Calculated properties

When C₂H₄ adsorbed on the Ir (111) facet is calculated with rev-vdW-DF2, the minimum bond length from adsorbed-species carbon to surface iridium is 2.15 Å, the d_C–H of the adsorbed species is 1.10 Å and the adsorbate C–C bond length is 1.50 Å. When a C atom (bonded to 4 F) of intact adsorbed CF4 on bare α-Al2O3(0001) (coverage 0.73 per nm²) is calculated with r2SCAN ΔSCF on r2SCAN+rVV10 geometries (remark: not checked against measurements), the C 1s XPS shift due to initial-state effects, relative to C with 4 bonded F neighbors in CF₄ vapor is 1.08 eV. We ran hybrid DFT (HSE06) on a regular Si-Si bond with added 2 F near the interface of SiO2 on Si(001) (model 2) (1.9 Å from interface 1 on the Si side) (remark: one site in one model) and found that its M_tot (spin) for charge state 0 is 0.00 μ_B. When a F-on-O substitution in magnesium oxide is calculated with DD-RSH-CAM (remark: a further charge may be stable; this method missed its lab check), the q_max (stable charge states) is 1 e and the lowest stable defect charge state is -1 e. When the etch step (*Si)2(*SiF)Si• + CH3Cl(g) → (*Si)2(*SiF)SiCl + CH3(g) (the dangling bond taking Cl from CH3Cl) on Si(100)-(2×1), with one F on each dimer atom (1.18 nm² cell) is calculated with RPBE//r2SCAN+rVV10 (remark: r2SCAN+rVV10 missed its lab check on barriers; semilocal DFT tends to lower or remove radicals' barriers), the E(TS) − E(adsorbed reactants) is 0.06 eV, the barrier height relative to the separated reactants is 0.29 eV, the energy barrier for the back reaction from the adsorbed product complex is 0.43 eV and the effective barrier (largest energy rise from an earlier to a later state along the pathway, including desorption) is 0.29 eV. When TiBr₄ on clean Cu(111) (adsorbed as the whole molecule, 1.14 per square nanometre) is calculated with vdW-DF2 (remark: the same calculation in r2SCAN+rVV10 missed its lab check), the adsorbate binding energy Eb (more negative = stronger binding) is -0.27 eV. When the gas-phase dissociation InBr3(py) → InBr2(py) + Br (py: pyridine) is calculated with r2SCAN-D4//ωB97X-D3(BJ) (remark: not checked against measurements), the ΔE_diss(0 K) is 3.44 eV. We ran r2SCAN+rVV10//rev-vdW-DF2 on the reaction Al(CH3CH(CH2)CH3)2(acac)* → Al(CH3CH(CH2)CH3)2* + acac* on Al-terminated θ-CuAl2(001) (acac: acetylacetonate) (remark: this method puts whole depositions too far uphill; the surface itself rearranges) and found that its ΔrE for separately adsorbed species is 0.36 eV. When the reaction Si-O + H2O → Si-OH + H-O of one molecule with one Si-O bond in amorphous phase of Hf₂Si₂O₅N₂ (for a typical Si–O bond of 1.7 Å, with 3 O and 1 N neighbors on the attacked Si and 2 Si and 1 Hf on the leaving O, whose other bonds make angles of 121° and 127° with this bond) is calculated with r2SCAN+rVV10 (remark: not checked against measurements; a learned potential made the glass; other bonds change too; the search is unsure in glasses with a metal), the pre-reaction complex (PRC) formation energy from the free gas molecule and the empty glass host is 0.04 eV. We ran ωB97X-D3(BJ) on the gas-phase silylation Pt(MeCp)(CH3)3 + Si2H6 → Pt(MeCp)(SiH3)(CH3)2 + SiH3CH3 and found that its entropy of reaction at 298 K and 1 bar is -12.6 J/(mol K) and its change in zero-point energy on reaction is 2.8 kJ/mol. We ran PBEsol on rescaled r2SCAN geometries on a freestanding 1.03-nm-diameter nanowire oriented along the [010] direction of platinum silicide in Pnma, No. 62 (20 atoms per unit cell, composition Pt₁₀Si₁₀) (remark: not checked against measurements) and found that its excess energy with respect to bulk at 0 K is 0.687 eV atom⁻¹ and its excess energy per unit nominal surface area at 0 K is 1.90 J/m². We ran scalar-relativistic r2SCAN on the Cu–Cd pair (neutral atoms, isolated) (lowest-lying state found, rV(r)/(Z_1Z_2) in atomic units) (remark: not checked against measurements) and found that its Coulomb screening factor for atoms 2.2 Å apart is -5.55e-05 and its Coulomb screening factor for atoms 2.4 Å apart is -9.42e-05. When boron trapped by the titanium vacancy in titanium aluminide in P4/mmm, No. 123 (4 Ti and 8 Al around B, counting Ti vacancy formation relative to pure Ti, B chemical potential set by its α-rhombohedral phase) is calculated with DFT (r2SCAN) (remark: not checked against measurements; run without spin, though r2SCAN would give the crystal moments), the dissolution energy neglecting zero-point vibrations is 1.92 eV. We ran dielectric-dependent range-separated hybrid r2SCAN on an adatom of Cr on free-standing monolayer h-BN (remark: the electrons may not be bound; such values missed their lab check) and found that its (0/−) CTL above the VBM is 7.08 eV and its CTL (0/-1) w.r.t. vacuum is -0.77 eV. We ran LDA on r2SCAN+rVV10 geometries on a substrate-free Hf₀.₅Zr₀.₅O₂ film with a thickness of 8 cation layers, cut parallel to the (101) plane of the polar Pca21 crystal (spontaneous polarization along c, Hf and Zr on alternating atomic planes, 2 F⁻ per 37 Å² added at the positive surface with an equal number of O exchanged for F at the negative one) (remark: not checked against measurements; includes the effect of the field from its faces' net charge; it may have no barrier to the lower form; only metastable) and found that its surface excess energy per unit area, averaged over the top and bottom surfaces and referenced to the crystal and free HF and H₂O at 0 K is 0.834 J/m², its ΔE vs. bulk m-phase (P21/c) and free HF and H₂O at 0 K is 282.9 meV per cation and its E(modified film + released H₂O) − E(bare film + consumed HF), per pair of charges added to the faces is -2.806 eV. When subsurface interstitial N under the Si-terminated TaSi2(10-12) surface (1.0 N atoms/nm², most stable site up to 2.15 Å deep) is calculated with BEEF-vdW on rescaled rev-vdW-DF2 geometries (remark: the same calculation in rev-vdW-DF2 missed its lab check on pure metals), the E_abs = E(host + N) − E(host) − [E(NH₃, gas) − 3/2 E(H₂, gas)] is 1.39 eV and the ΔE relative to on-surface N is 1.79 eV. When Ti2SnC MAX phase in P63/mmc (r2SCAN structure) is calculated with DFT (PBEsol), the ρ₀λ product along a (constant mean free path approximation) is 10.7 ×10⁻¹⁶ Ω m², the ρ₀λ product along c (constant mean free path approximation) is 26.6 ×10⁻¹⁶ Ω m² and the ρλ product (constant mean free path, from the direction-averaged conductivity) is 13.3 ×10⁻¹⁶ Ω m². We ran PBEsol on HSE06 geometries on Ti on Si's site next to a vacancy of N in β-Si3N4 in P63/m (charge -2, spin 1/2, on the N site with 3 Si at a mean 1.74 Å, about Cs symmetry, nucleus: N with 2 Si at 1.67 Å and 1 Ti at 2.01 Å, 2.01 Å from the atom with the most spin, mean of 2 alike) and found that its isotropic hyperfine parameter A_iso of ¹⁴N is -2.44 MHz, its dipolar hyperfine coupling T of ¹⁴N (A∥ = A_iso + 2T) is -0.36 MHz, its ¹⁴N nuclear quadrupole coupling constant is 1.18 MHz and its atomic spin population (Voronoi partitioning) is 0.008 electrons. When the reaction NH3* → NH2* + H* on Ru(10-15) precovered with 5.9 C2H5 per nm² (1.35 nm² cell) is calculated with r2SCAN+rVV10//rev-vdW-DF2 (remark: the same calculation in rev-vdW-DF2 missed its lab check on clean surfaces' barriers; the layer rearranges into a lower form than its reference; the layer has a lower arrangement that the search missed; the layer rearranges into a higher form than its reference, and a lower one may exist; the search may have missed a lower arrangement of the layer), the reverse Ea relative to isolated adsorbed products is 1.45 eV. We ran RPBE//rev-vdW-DF2 on the reaction Al(EtCp)(CH3)2* → Al(CH3)2* + (EtCp)* on Al/Ir-terminated IrAl(110) (remark: this method puts whole depositions too far uphill) and found that its ΔrE for separately adsorbed species is -0.16 eV. When a freestanding 1.16-nm-diameter nanowire oriented along the [110] direction of scandium trialuminide in Pm3̄m, No. 221 (wire stoichiometry Al₂₇Sc₉, 36-atom 1D unit cell, axial current, 300 K, resolved by projection on spheres around the atoms) is calculated with DFT (r2SCAN), the relative contribution of under-coordinated atoms to the ballistic conductance is 74.0 %. We ran RPBE//r2SCAN+rVV10 on the etch step *MoO2 + *F → MoO2F(g) (the Mo is an adatom, and takes F from the terrace) on Mo(110) with 0.9 F per nm² on its terrace (1.12 nm² cell) (remark: not checked against measurements; the open-shell product is less sure) and found that its overall activation energy with desorption included, taken as the largest climb from any state to a later one is 3.42 eV. When a Ga atom (bonded to 4 O at 1.81 to 1.87 Å) (the higher in coupling of 2 such) in InGaZnO₄ (amorphous) (pristine structure from quench run 5) is calculated with r2SCAN with semicore states (remark: such values missed their lab check; a learned potential made the glass), the ⁷¹Ga QCC (C_Q) is 17.8 MHz. When an Al atom (bonded to 4 O at 1.75 to 1.79 Å; 7.2 Å into the amorphous Al2O3 from the interface) in a stack of (001)Si/Al₂O₃ structure is calculated with r2SCAN ΔSCF on HSE06 geometries (remark: atoms' shifts narrowly missed their lab check; one small model of the interface; the frozen core made Al's shifts 12% off in test molecules), the aluminum 2p binding energy minus its average over the interior of the amorphous Al₂O₃ layer is -0.12 eV. We ran DFT (r2SCAN) on the jump of one host W atom into a neighboring W vacancy in WSi2 in I4/mmm (3.21 Å jump with fractional vector 0, -1, 0) (remark: not checked against measurements) and found that its activation barrier for the jump is 7.16 eV. When a superlattice built from repeated rutile TiO₂/GeO₂ (100) bilayers (2 and 1 cation planes in turn, stress-free, space group Pnnm, the ideal rutile cell's axes) is calculated with DFT (PBEsol) (remark: the same calculation in r2SCAN+rVV10 missed its lab check; undoped rutile TiO2 comes out much too soft), the polar soft-mode frequency ωSM along a is 234 1/cm, the soft-mode frequency along the b axis is 160 1/cm, the soft TO mode frequency for E ∥ c is 102 1/cm, the fraction of the a-axis ionic permittivity due to the soft mode is 0.76, the Δε_soft/ε_ion along b is 0.13 and the proportion of the ionic dielectric response along c arising from the soft phonon is 0.80. We ran scalar-relativistic r2SCAN on the K–Cu pair (neutral atoms, isolated) (spin treatment: unrestricted, state: lowest found) and found that its N↑ − N↓ at 1.1 Å separation is 0.00, its N↑ − N↓ at 1.2 Å separation is 0.00, its N↑ − N↓ at 1.3 Å separation is 0.00, its N↑ − N↓ at 1.4 Å separation is 0.00, its N↑ − N↓ at 1.5 Å separation is 0.00 and its N↑ − N↓ at 1.6 Å separation is 0.00. When the reaction Si-O + HBr → Si-Br + H-O of one molecule with one Si-O bond in porous organosilicate glass (SiCOH) with two methyl groups to three Si (modelled as Si27C18O45H54) (lowest found in a search over such bonds) is calculated with PBE0-D3(BJ) on r2SCAN+rVV10 geometries (remark: barely checked against measurements; the glass is a bond-switching model; probably about 0.2 eV too low, to judge by coupled cluster on molecules), the transition-state energy relative to the gas-phase molecule and pristine glass is 0.77 eV. We ran r2SCAN+rVV10 on the reaction GeH4(g) → GeH3* + H* (dissociative adsorption) at the two atoms of one dimer (bare Si and bare Si) on clean (2×1)-reconstructed Si₀.₂₅Ge₀.₇₅(001) (2.51 nm² supercell) (remark: one random arrangement of the alloy) and found that its R(Ge-Si) in the transition-state geometry, new bond is 2.96 Å, its R(H-Si) in the transition-state geometry, new bond is 1.61 Å, its d(Ge–H) at the TS (bond cleaved) is 1.80 Å and its lower limit of the transition-state imaginary frequency is 223 1/cm. We ran r2SCAN+rVV10 on monoclinic (P21/c) Hf0.5Zr0.5O2 with Y on 6.25% of the cation sites and compensating vacancies on 1.56% of the O sites (stress-free, one quasi-random Hf15Zr15Y2O63 cell) and found that its monoclinic angle β is 99.3 ° and its volume per cation is 35.15 Å³. When a parallel bilayer of PtSe2 on HfS2 in AbC CaB stacking (sites lettered from the bottom, anions in capitals, strained to a common lattice) is calculated with r2SCAN+rVV10 (remark: not checked against measurements), the interlayer sliding energy measured from the AbC AbC registry is 77.94 meV per unit cell, the vertical separation between the closest atomic planes of neighboring layers is 3.705 Å and the dipole potential step (upper vacuum relative to lower vacuum) is 74.5 mV. When dissociation of adsorbed SiClF into SiF* and Cl* on Si-terminated t-MoSi₂(112) (tetragonal) is calculated with harmonic transition-state theory on r2SCAN+rVV10//rev-vdW-DF2 (remark: the same calculation in rev-vdW-DF2 missed its lab check on barriers; the surface itself rearranges), the log10 of the backward rate constant in site⁻¹ s⁻¹ at 300 °C and unit coverages is 6.9.